rev-vdW-DF2 run on HCHO adsorbed on Rh(111) precovered with 1.9 (MeCp) per nm², 1.57 nm² cell finished: smallest bond length between C of the adsorbate and Rh of the surface = 2.08 Å, smallest bond length between O of the adsorbate and Rh of the surface = 2.16 Å, carbon–hydrogen bond length in the adsorbate = 1.11 Å, carbon–oxygen bond length in the adsorbate = 1.39 Å